Task: estimate the r2SCAN + spin-orbit coupling result for V₂WCo₉ (#160).
Answer: orbital magnetic moment of tungsten with spins along c 0.004 μ_B and μ_orb of W (spins ∥ a) 0.004 μ_B

Task: estimate the r2SCAN + spin-orbit coupling result for CrFe₁₄Si (#65).
Answer: orbital magnetic moment of chromium with spins along c -0.018 μ_B and m_orb(Cr) for M ∥ b -0.017 μ_B

Task: estimate the r2SCAN+rVV10 result for La₂PtTe (#194).
Answer: Pt-site Vzz -7.15 ×10²¹ V/m² and EFG asymmetry parameter η at the Pt site 0.00

Q: What does r2SCAN give for the 193Ir Mössbauer spectrum of Ir4InB4 (P42/n)?
A: The ΔEQ(Ir) is 2.89 mm/s, the Ir-site Vzz is 16.9 ×10²¹ V/m² and the EFG asymmetry parameter η at the Ir site is 0.83.

Q: What does r2SCAN give for chromium diantimonide (#2)?
A: The formation energy is 0.06 eV per atom.

Task: estimate the r2SCAN with HSE06 band edges result for a Mn-for-Er substitution in xenotime erbium orthophosphate (remark: 4f levels left out).
Answer: transition level ε(1+/0) measured from the VBM 0.65 eV and donor ionization energy (1+/0) 7.43 eV

Q: What does r2SCAN+rVV10 shifted to the HSE06 gap give for cerium(III) bromide (#63)?
A: The optical absorption edge at 1 μm⁻¹ (direct transitions only) is 4.75 eV, the theoretical absorption edge offset above Eg is 1.01 eV, the optical absorption edge at 10 μm⁻¹ (direct transitions only) is 5.77 eV, the direct absorption coefficient at 589 nm is 0.00 per μm and the ideal PCE at 0.5 μm absorber thickness (direct transitions only) is 0.0 %.

Task: estimate the r2SCAN with HSE06 band edges result for interstitial Rb in RbDyO2 (R-3m) (in the growth that favours it most) (remark: further charges may be stable).
Answer: E_form (EF at midgap) 3.54 eV

Task: estimate the r2SCAN + spin-orbit coupling result for V2Fe3Co4 (C2/m).
Answer: m_orb(V) for M ∥ b -0.028 μ_B and orbital magnetic moment of vanadium with spins along [0.09 0 1] -0.021 μ_B

Q: What does r2SCAN+rVV10 and r2SCAN give for orthorhombic Sb2Se3 (Pnma)?
A: The polaron effective mass mp* (holes) is 1.1 m_0.

Q: What does r2SCAN + spin-orbit coupling give for Ti₄Co₂Ni₃ (#12)?
A: The orbital magnetic moment of cobalt with spins along [−0.59 0 1] is 0.049 μ_B and the orbital magnetic moment of cobalt with spins along [1 0 0.69] is 0.048 μ_B.

Task: estimate the r2SCAN result for SbB₃O₆ (#5) (600 K).
Answer: wavenumber below which vibrational modes carry 50% of the heat current 73 cm⁻¹

Q: What does r2SCAN give for NiPtSb (#11)?
A: The Pt-site Vzz is -9.89 ×10²¹ V/m² and the EFG asymmetry parameter η at the Pt site is 0.22.

Task: estimate the r2SCAN shifted to the HSE06 gap result for TlBa₃IrO₆ (#167).
Answer: index of refraction n for 589 nm light 2.11

Q: What does r2SCAN+rVV10 give for CsGdHgSe₃ (#63)?
A: The Hg-site Vzz is -19.0 ×10²¹ V/m², the EFG asymmetry parameter η at the Hg site is 0.27, the magnitude of e²qQ/h at the Hg site is 178 MHz and the highest Hg NQR frequency is 89.9 MHz.

Task: estimate the r2SCAN+rVV10 result for the Mössbauer hyperfine parameters of 197Au in Sr₂Rh₃AuBi₄ (#115).
Answer: ΔEQ(Au) 0.40 mm/s, Au-site Vzz 3.75 ×10²¹ V/m² and EFG asymmetry parameter η at the Au site 0.00

Task: estimate the HSE06 + spin-orbit coupling result for free holes in Ge₃As₂Se₆ (#166).
Answer: Seebeck coefficient at 300 K and a carrier concentration of 1e+21 cm⁻³ 53 μV/K

Task: estimate the r2SCAN result for Ba₈IrAu₂Zn (#10).
Answer: Ir-site Vzz -2.67 ×10²¹ V/m², EFG asymmetry parameter η at the Ir site 0.78, magnitude of e²qQ/h at the Ir site 52.6 MHz, highest Ir NQR frequency 28.9 MHz, Au-site Vzz 3.83 ×10²¹ V/m² and EFG asymmetry parameter η at the Au site 0.22

Task: estimate the r2SCAN with HSE06 band edges result for a Cl-for-O substitution in beta-lithium orthotantalate (8f (0.06, 0.14, 0.62), growth conditions giving the lowest defect formation energy) (remark: further charges may be stable).
Answer: E_form (EF at midgap) 0.70 eV

Q: What does r2SCAN+U with HSE06's shift give for glassy Si-B-La-O-N (cation ratio Si:B:La = 62:31:7, N/(N+O) = 0.38) (remark: a learned potential made the glass)?
A: The theoretical Eg (Tauc) is 4.879 eV and the real part of the refractive index at 633 nm is 1.731.

Q: What does r2SCAN with HSE06 band edges give for a Fe-for-Hf substitution in Sr₂Hf₃O₈ (#12) (Wyckoff position 4h (0, 0.26, 0.5))?
A: The transition level ε(1−/2−) measured from the VBM is 4.06 eV, the transition level ε(1−/2−) measured down from the CBM is 1.89 eV, the transition level ε(2−/3−) measured from the VBM is 5.87 eV and the transition level ε(2−/3−) measured down from the CBM is 0.08 eV.

Q: What does r2SCAN+rVV10 shifted to the HSE06 gap give for Pd(AsF₆)Br (#1)?
A: The long-wavelength index of refraction is 2.62 and the index of refraction n for 589 nm light is 1.35.

Task: estimate the r2SCAN result for LaTiTaO6 (Pna21).
Answer: effective mass of the electron polaron 7.0 m_0

Task: estimate the HSE06 + spin-orbit coupling result for holes in CaLu2O4 (Fd-3m).
Answer: peak τ-scaled power factor σS²/τ at 900 K 60 ×10¹⁰ W/(m K² s)

Q: What does r2SCAN with HSE06 band edges give for a F-for-O substitution in ilmenite-type LN (#148) (under the most favorable growth conditions for the defect)?
A: The E_form (EF at midgap) is -0.51 eV.

Q: What does r2SCAN + spin-orbit coupling give for NiRu₂Ir₉ (#123)?
A: The orbital magnetic moment of nickel with spins along c is 0.019 μ_B, the orbital magnetic moment of ruthenium with spins along c is -0.002 μ_B, the μ_orb of Ni (spins ∥ a) is 0.013 μ_B and the μ_orb of Ru (spins ∥ a) is 0.001 μ_B.

Task: estimate the r2SCAN result for Ba₃IrN₃ (#176).
Answer: magnitude of e²qQ/h at the Ir site 71.1 MHz and highest Ir NQR frequency 35.5 MHz

Task: estimate the r2SCAN result for the Mössbauer hyperfine parameters of 197Au in Sc₅Pt₂Au₂ (#64).
Answer: ΔEQ(Au) -1.96 mm/s, Au-site Vzz -18.4 ×10²¹ V/m² and EFG asymmetry parameter η at the Au site 0.13

Task: estimate the r2SCAN result for amorphous Ti62N26Zn12 (remark: a learned potential made the glass).
Answer: elastic modulus 137.773 GPa

Task: estimate the r2SCAN result for Ba₃Sr₂Au₂ (#12).
Answer: Au-site Vzz 5.67 ×10²¹ V/m² and EFG asymmetry parameter η at the Au site 0.66

Q: What does PBEsol give for gadolinium dihydride (#225)?
A: The plasma energy ħω_p per spin is 2.4 eV, the per-spin electronic density of states D(EF) is 0.15 per eV per atom, the λep in each spin channel is 0.23 and the λtr (each spin) is 0.27.

Q: What does r2SCAN give for Pd₁₂Pt₃Au (#123)?
A: The Au-site Vzz is 2.28 ×10²¹ V/m², the EFG asymmetry parameter η at the Au site is 0.00, the magnitude of e²qQ/h at the Au site is 30.2 MHz and the highest Au NQR frequency is 15.1 MHz.